Calculated properties

Ga-doped wurtzite AlN with Ga on 50% of cation sites, fully relaxed, single Al24Ga24N48 SQS, single domain / LDA (remark: the same calculation in r2SCAN+rVV10 missed its lab check) / d33 3.8 pm/V / d31 -1.8 pm/V / d15 -3.5 pm/V / d33,f piezo coefficient of a clamped thin film (c-axis direction) 2.87 pm/V
Ta on Mo's site in free-standing monolayer 2H-MoS2 / HSE06 (remark: such values missed their lab check) / (+/0) donor level above the valence band -0.17 eV / (+/0) donor level below the conduction band 2.40 eV / CTL (+1/0) w.r.t. vacuum -6.55 eV / (0/−) acceptor level above the valence band 0.68 eV / (0/−) acceptor level below the conduction band 1.55 eV / CTL (0/-1) w.r.t. vacuum -5.70 eV